Simulation summary

gaseous SnCl2I2, name: dichlorodiiodotin by ωB97M-V//ωB97X-D3(BJ) -> I 5p share of the extra electron's orbital in the relaxed anion 48 %, Sn 5s share of the extra electron's orbital in the relaxed anion 30 %, Cl 3p share of the extra electron's orbital in the relaxed anion 11 %, Sn 5p share of the extra electron's orbital in the relaxed anion 7 %, root-mean-square radius of the extra electron's orbital in the relaxed anion 2.8 Å
gaseous IF4, name: iodine tetrafluoride by ωB97M-V//ωB97X-D3(BJ) -> I 5p share of the extra electron's orbital in the relaxed anion 66 %, F 2p share of the extra electron's orbital in the relaxed anion 32 %, root-mean-square radius of the extra electron's orbital in the relaxed anion 1.6 Å